Simulation summary

RbLuCdTe$_3$ in Cmcm | r2SCAN+rVV10 | average Bader volume of Rb 29.3 Å³ | average Bader volume of Lu 16.1 Å³ | average Bader volume of Cd 21.7 Å³ | average Bader volume of Te 46.3 Å³
DyNiSi$_2$ in Cmcm | r2SCAN | average Bader volume of Dy 15.7 Å³ | average Bader volume of Ni 14.7 Å³ | average Bader volume of Si 16.8 Å³
Ti$_2$FeNiIr$_2$Ga$_2$ in P-4m2 | r2SCAN | average Bader volume of Ti 9.0 Å³ | average Bader volume of Fe 12.4 Å³ | average Bader volume of Ni 12.7 Å³ | average Bader volume of Ir 20.8 Å³ | average Bader volume of Ga 11.8 Å³
HfCu$_4$In in F-43m | r2SCAN | average Bader volume of Hf 14.6 Å³ | average Bader volume of Cu 13.3 Å³ | average Bader volume of In 18.2 Å³
MoCr$_4$Pt in F-43m | r2SCAN | average Bader volume of Mo 15.1 Å³ | average Bader volume of Cr 10.5 Å³ | average Bader volume of Pt 19.3 Å³
K$_2$HfGe$_2$O$_7$ in C2/c | r2SCAN | average Bader volume of K 18.6 Å³ | average Bader volume of Hf 10.0 Å³ | average Bader volume of Ge 7.8 Å³ | average Bader volume of O 15.6 Å³
Ca3Co4Ga2 in C2/m | r2SCAN | average Bader volume of Ca 14.9 Å³ | average Bader volume of Co 20.4 Å³ | average Bader volume of Ga 21.9 Å³
Zr$_3$Cu$_2$Al in P4/mmm | r2SCAN | average Bader volume of Zr 16.4 Å³ | average Bader volume of Cu 18.4 Å³ | average Bader volume of Al 21.4 Å³
Cr$_4$O$_2$SeS in Pm | r2SCAN | average Bader volume of Cr 11.7 Å³ | average Bader volume of O 12.0 Å³ | average Bader volume of Se 24.6 Å³ | average Bader volume of S 22.7 Å³
CsK$_4$Pu$_3$O$_{12}$ in C2/m | r2SCAN+U | average Bader volume of Cs 28.5 Å³ | average Bader volume of K 19.7 Å³ | average Bader volume of Pu 14.2 Å³ | average Bader volume of O 16.0 Å³
Cs$_3$PbCd$_2$Cl$_9$ in P-3m1 | r2SCAN+rVV10 | average Bader volume of Cs 39.0 Å³ | average Bader volume of Pb 22.3 Å³ | average Bader volume of Cd 15.4 Å³ | average Bader volume of Cl 32.0 Å³
Pd$_3$InSb$_8$ in R-3 | r2SCAN+rVV10 | average Bader volume of Pd 19.9 Å³ | average Bader volume of In 21.6 Å³ | average Bader volume of Sb 26.4 Å³
CoSnTeO$_6$ in P-31c | r2SCAN+U | average Bader volume of Co 10.0 Å³ | average Bader volume of Sn 9.9 Å³ | average Bader volume of Te 8.5 Å³ | average Bader volume of O 12.8 Å³
chalcopyrite CuBSe2 in I-42d | r2SCAN | average Bader volume of Cu 14.1 Å³ | average Bader volume of B 7.1 Å³ | average Bader volume of Se 23.2 Å³
Ti$_2$Pd$_3$Au$_2$ in C2/m | r2SCAN | average Bader volume of Ti 9.7 Å³ | average Bader volume of Pd 16.9 Å³ | average Bader volume of Au 20.4 Å³
LaYCuAg in F-43m | r2SCAN | average Bader volume of La 23.6 Å³ | average Bader volume of Y 18.2 Å³ | average Bader volume of Cu 26.1 Å³ | average Bader volume of Ag 29.6 Å³
HfMn$_2$Ga$_4$ in I4/mmm | r2SCAN | average Bader volume of Hf 15.5 Å³ | average Bader volume of Mn 12.5 Å³ | average Bader volume of Ga 16.7 Å³
Ag2InGa2 in C2/m | r2SCAN | average Bader volume of Ag 20.6 Å³ | average Bader volume of In 23.9 Å³ | average Bader volume of Ga 18.5 Å³
V$_{12}$RhSi$_3$ in Pmmm | r2SCAN | average Bader volume of V 11.2 Å³ | average Bader volume of Rh 19.8 Å³ | average Bader volume of Si 17.7 Å³
Sc$_4$AlSnN$_2$ in P-6m2 | r2SCAN | average Bader volume of Sc 10.8 Å³ | average Bader volume of Al 29.1 Å³ | average Bader volume of Sn 30.3 Å³ | average Bader volume of N 14.8 Å³
FrCuThTe$_3$ in Cmcm | r2SCAN+rVV10 | average Bader volume of Fr 43.6 Å³ | average Bader volume of Cu 17.0 Å³ | average Bader volume of Th 23.3 Å³ | average Bader volume of Te 45.7 Å³
FeSbO$_4$ in I-4m2 | r2SCAN+U | average Bader volume of Fe 8.0 Å³ | average Bader volume of Sb 9.0 Å³ | average Bader volume of O 14.4 Å³
Mg$_2$GeSe$_4$ in I-42m | r2SCAN+rVV10 | average Bader volume of Mg 6.9 Å³ | average Bader volume of Ge 15.6 Å³ | average Bader volume of Se 40.1 Å³
C$_{16}$H$_{18}$O$_3$ in P2$_1$ | r2SCAN+rVV10 | average Bader volume of C 9.2 Å³ | average Bader volume of H 5.9 Å³ | average Bader volume of O 14.2 Å³
La2AgZn5 in Cmcm | r2SCAN | average Bader volume of La 23.5 Å³ | average Bader volume of Ag 27.4 Å³ | average Bader volume of Zn 18.7 Å³
Ag2Cu2F7 in C2/m | r2SCAN+U | average Bader volume of Ag 16.9 Å³ | average Bader volume of Cu 9.0 Å³ | average Bader volume of F 12.8 Å³
alpha-ZrMo$_2$O$_8$ | r2SCAN+rVV10 | average Bader volume of Zr 10.2 Å³ | average Bader volume of Mo 10.8 Å³ | average Bader volume of O 17.0 Å³
ScRu$_3$B$_4$ in Cmcm | r2SCAN | average Bader volume of Sc 9.6 Å³ | average Bader volume of Ru 14.4 Å³ | average Bader volume of B 7.8 Å³
La2MgNi4As3 in P-4m2 | r2SCAN | average Bader volume of La 20.8 Å³ | average Bader volume of Mg 6.2 Å³ | average Bader volume of Ni 15.5 Å³ | average Bader volume of As 20.7 Å³
RuIr$_2$Sn$_7$ in Fmm2 | r2SCAN | average Bader volume of Ru 19.2 Å³ | average Bader volume of Ir 22.5 Å³ | average Bader volume of Sn 20.6 Å³
Sr$_2$NpZrS$_6$ in P2$_1$/c | r2SCAN+rVV10 | average Bader volume of Sr 18.9 Å³ | average Bader volume of Np 18.7 Å³ | average Bader volume of Zr 12.4 Å³ | average Bader volume of S 29.7 Å³
Y$_3$Cu$_4$B$_4$C$_3$ in I4/mmm | r2SCAN | average Bader volume of Y 13.4 Å³ | average Bader volume of Cu 12.6 Å³ | average Bader volume of B 7.6 Å³ | average Bader volume of C 16.0 Å³